r2SCAN+SOC predicts that a neutral C vacancy (next to 5 Hf and 1 Nb) in Hf3NbC4 (Cmmm) (32-atom cell) has a DOS within ~0.4 eV of E$_{F}$ of 0.214 states/eV per atom.
MS1 predicts that a substitutional Sn impurity at the Fe site (SnFe) in tetragonal FeCu$_{4}$S$_{4}$ (No. 121) (on 1 of 4 sublattice sites) has a DOS within ~0.4 eV of E$_{F}$ of 0.331 states/eV per atom, a spin polarization P close to the Fermi level of 51.41 %, a total spin moment per cell of 12 Bohr magnetons and a maximum site-projected spin moment of 3.251 Bohr magnetons.
GAM predicts that the (010) surface of La6PAs5 (C2/m) (19.4 Å film) has an E$_{vac}$ − E$_{F}$ of 3.36 eV.
r²SCAN predicts that a substitutional Ag impurity at the Zn site (AgZn) in rhombohedral Zn$_{3}$Ga$_{5}$ (No. 166) (on 1 of 12 sublattice sites) has a substitutional energy of -0.07 eV.
LDA predicts that the (010) surface of ZnGaNO (Pmc21) (5.6 Å film) (remark: doubtful: it includes the strain energy of another functional's geometry) has a surface energy γ of 1.50 J/m².
SevenNet-0 (machine-learned potential) gives a substitutional S impurity at the P site (SP) (site 2 of 4) in rhombohedral Ga$_{3}$Al$_{4}$P$_{4}$As$_{3}$ (No. 160) (on 1 of 12 sublattice sites) a substitutional energy of -0.29 eV.
GGA-PBEsol predicts that Sc13Cu11B2O26 (P1) (far pair) (remark: doubtful: the cells may differ in a second way, such as a distortion that only some of them made, so their differences needn't come from the stated change) has a pair interaction energy E$_{int}$ (negative values indicate attraction) of -3.324 eV.
LDA predicts that the monoclinic Ag$_{2}$CuIn$_{4}$(1 0 0) surface (No. 12) (11.9 Å thin film) (remark: doubtful) has an E$_{vac}$ − E$_{F}$ of 4.21 eV.
HSE predicts that the rhombohedral vanadium aluminum carbide(11-20) surface (No. 160) (5.8 Å thin film) (remark: doubtful: it includes the strain energy of another functional's geometry) has a surface energy γ of 2.90 J/m².
MACE-MPA-0 (machine-learned potential) predicts that cubic Rb$_{2}$RuI$_{6}$ (No. 225) has a bulk modulus K of 8 GPa.
vdW-DF3-opt1 predicts that a neutral Nb self-interstitial ($\mathrm{Nb_{i}}$) in triclinic Y$_{2}$Nb$_{2}$C$_{3}$ (No. 2) (pure-element reservoirs, 35-atom supercell) (remark: doubtful: it includes the strain energy of another functional's geometry) has an E$_{form}$ of 4.08 eV.
HISS predicts that the orthorhombic TiWB$_{2}$(0 1 0) surface (No. 26) (4.5 Å thin film) has a DOS within ~0.2 eV of E$_{F}$ of 0.251 states/eV per atom.
GGA-PBEsol predicts that the monoclinic Cu$_{2}$HgGeSTe$_{3}$(0 1 0) surface (No. 8) (4.2 Å thin film) has an electron affinity (EA) of 4.38 eV.
GGA-PBEsol predicts that orthorhombic ZnVO$_{3}$ (No. 63) has a formation energy from the elements of -2.03 eV atom⁻¹.
r2SCAN+D3(BJ) gives an atomically thin sheet of monoclinic HfSnS$_{4}$ (No. 15) (2-layer-thick film) an ionisation energy of 7.04 eV.
r2SCAN+D3(BJ) predicts that Bi substituting for Mg (site 2 of 2) in Mg3V2O8 (Cmce) (1 in 6) has a computed largest E$_{g}$ near the Fermi energy of 2.063 eV and a computed gap between the highest occupied and lowest unoccupied levels of 0.035 eV. Experimentally, undoped Mg3V2O8 (Cmce) has an optical gap of 3.85 eV (fundamental absorption boundary, optical absorption).
HSE06+D3 gives an atomically thin sheet of monoclinic InSiS$_{3}$ (No. 12) (1-layer) (remark: doubtful: this method may have relaxed the cell to another structure than the given one) a computed band gap E$_{g}$ of 2.17 eV.
GGA-PBEsol gives Ba6RhSb2 (P31m) a DOS within ~0.4 eV of E$_{F}$ of 0.849 states/eV per atom.
PET-MAD-S 1.6 (machine-learned potential) predicts that the tetragonal TaRu$_{3}$Al$_{2}$(1 1 0) surface (No. 123) (8.7 Å thin film) has a surface energy γ of 2.72 J/m².
r²SCAN predicts that Mg7Sc (I4/mmm) has a lattice constant a of 4.502 angstrom and a lattice constant c of 17.96 angstrom.
r²SCAN gives orthorhombic BaAu$_{2}$GeS$_{2}$Se$_{2}$ (No. 18) an onset of the high-absorption region (α ≥ 10/μm) of 2.576 eV, a reflectivity at 589 nm of 25.93 %, a n at 589 nm of 3.074, an extinction coefficient at 589 nm of 0.042, a n at 193 nm of 1.978 and an extinction coefficient at 193 nm of 1.951.
HSE gives tetragonal HfBi$_{2}$ (No. 129) a volume of 26.8 Å3/atom.
mTASK predicts that Ti5Tl3 (Cmmm) has a magnetization M of 1.06 μB per atom.
GGA-PBEsol predicts that the orthorhombic GaAlBAs$_{3}$(0 1 0) surface (No. 44) (11.3 Å thin film) (remark: doubtful) has an E$_{vac}$ − E$_{F}$ of 4.68 eV.